HSEsol run on W4Ir5Zn (space group No. 123), (110) facet, 7.8 Å film finished: near-Fermi-level density of states (DOS, window half-width ≈ 0.2 eV) = 0.581 states/eV per atom
HSE06 hybrid DFT run on MoIr2Al (space group No. 123), (110) facet, 6.0 Å film finished: near-Fermi-level density of states (DOS, window half-width ≈ 0.2 eV) = 0.685 states/eV per atom
rMS-RPBEl run on Bf-titanium monoboride, (100) facet, 8.1 Å film finished: near-Fermi-level density of states (DOS, window half-width ≈ 0.2 eV) = 0.535 states/eV per atom
GGA-PBEsol run on Rh2Pt (space group No. 164), (0001) facet, 6.6 Å film finished: near-Fermi-level density of states (DOS, window half-width ≈ 0.2 eV) = 2.027 states/eV per atom
HSE06 hybrid DFT run on MgNb2Ir3 (space group P4/mmm), (110) surface, 8.3 Å film (remark: doubtful) finished: near-Fermi-level density of states (DOS, window half-width ≈ 0.2 eV) = 0.416 states/eV per atom
HSE06 hybrid DFT run on Co3Ni (space group Pm-3m) (remark: doubtful: the cells may be in different spin or electronic states, so their differences needn't come from the stated change) finished: near-Fermi-level density of states (DOS, window half-width ≈ 0.2 eV) = 0.387 states/eV per atom, spin polarization P close to the Fermi level = -45.30 %, highest spin moment of any atom = 2.034 μB
MVS run on YHfN2 (space group No. 166), (11-20) facet, 4.9 Å film finished: near-Fermi-level density of states (DOS, window half-width ≈ 0.2 eV) = 0.515 states/eV per atom
GGA-PBEsol run on CsCuCoS2 (space group No. 119), (100) facet, 3.8 Å film finished: near-Fermi-level density of states (DOS, window half-width ≈ 0.2 eV) = 0.600 states/eV per atom, highest spin moment of any atom = 0.850 μB
GGA-PBEsol run on Ti2NbRu3 (space group No. 123), (110) facet, 8.7 Å film finished: near-Fermi-level density of states (DOS, window half-width ≈ 0.2 eV) = 0.701 states/eV per atom
r2SCAN meta-GGA run on TaW (space group No. 227), (311) facet, 7.7 Å film finished: near-Fermi-level density of states (DOS, window half-width ≈ 0.2 eV) = 0.943 states/eV per atom
r2SCAN+D3(BJ)-ATM+SOC run on Ti4TaN4 (space group No. 87), (100) facet, 6.6 Å film finished: near-Fermi-level density of states (DOS, window half-width ≈ 0.2 eV) = 0.482 states/eV per atom
GGA-PBEsol run on Ag4Cu (space group No. 129), (100) facet, 11.4 Å film finished: near-Fermi-level density of states (DOS, window half-width ≈ 0.2 eV) = 0.313 states/eV per atom
GGA-PBEsol run on hexagonal tantalum diboride, (10-11) facet, 16.6 Å film finished: near-Fermi-level density of states (DOS, window half-width ≈ 0.2 eV) = 0.264 states/eV per atom
GGA-PBEsol run on Pt2Ni (space group No. 139), (100) facet, 4.1 Å film finished: near-Fermi-level density of states (DOS, window half-width ≈ 0.2 eV) = 1.829 states/eV per atom, spin polarization P close to the Fermi level = -52.20 %, highest spin moment of any atom = 1.007 μB
HSE06 hybrid DFT run on La2Rh, (11-20) thin film, about 8 Å thick finished: near-Fermi-level density of states (DOS, window half-width ≈ 0.2 eV) = 0.883 states/eV per atom
r2SCAN meta-GGA run on Hf3ZrIn3 (space group P63/m), (0001) surface, 10.0 Å film finished: near-Fermi-level density of states (DOS, window half-width ≈ 0.2 eV) = 0.959 states/eV per atom
HSE06 hybrid DFT run on RhNi3, (100) thin film, about 8 Å thick ({0001} on the underlying hexagonal axes), with Fe for the outermost Ni finished: near-Fermi-level density of states (DOS, window half-width ≈ 0.2 eV) = 0.323 states/eV per atom, spin polarization P close to the Fermi level = -25.56 %, highest spin moment of any atom = 3.415 μB
HISS run on MgY2Sc (space group No. 99), (110) facet, 14.9 Å film finished: near-Fermi-level density of states (DOS, window half-width ≈ 0.2 eV) = 0.996 states/eV per atom
HSE03 run on Ir4Pt5 (space group No. 139) finished: near-Fermi-level density of states (DOS, window half-width ≈ 0.2 eV) = 1.261 states/eV per atom
r2SCAN meta-GGA run on Y4AgAl3, (110) thin film, about 10 Å thick, with Cd for the outermost Al finished: near-Fermi-level density of states (DOS, window half-width ≈ 0.2 eV) = 0.811 states/eV per atom
r2SCAN+rVV10 run on Sc2Ni3Si (space group No. 194), (10-10) facet, 12.8 Å film finished: near-Fermi-level density of states (DOS, window half-width ≈ 0.2 eV) = 0.691 states/eV per atom
DFT-LDA run on Heusler UNi2In, (110) facet, 4.5 Å film finished: near-Fermi-level density of states (DOS, window half-width ≈ 0.2 eV) = 2.536 states/eV per atom, spin polarization P close to the Fermi level = 68.41 %, highest spin moment of any atom = 1.652 μB
HSE06 hybrid DFT run on MgScGa (space group No. 194) finished: near-Fermi-level density of states (DOS, window half-width ≈ 0.2 eV) = 0.157 states/eV per atom
r2SCAN meta-GGA run on TiVGe (space group No. 129), (100) facet, 10.6 Å film finished: near-Fermi-level density of states (DOS, window half-width ≈ 0.2 eV) = 0.841 states/eV per atom